DFT results

An O atom (of a hydroxyl; neighbours Ga at 1.96 Å (which has 5 O), Zn at 1.98 Å (4 O); H at 0.968 Å; 0.97 Å from the defect) at interstitial H (charge -1; as a hydroxyl; nearest metals Ga at 2.4 Å, Zn at 2.5 Å, Ga at 3.1 Å, Ga at 3.6 Å and Zn at 3.6 Å) in amorphous InGaZnO4 of low density (5.24 g/cm³) was studied in LAK on r²SCAN geometries (remark: such values missed their lab check; a learned potential made the glass; it may ionize in a larger cell; metals trap two of the electrons, and in HSE06 such forms are almost never as stable as charge +1; includes a lasting rearrangement of the glass; the sign means little, as η is near 1), where its quadrupole coupling C_Q of ¹⁷O equals -6.58 MHz and its field-gradient asymmetry η equals 0.87.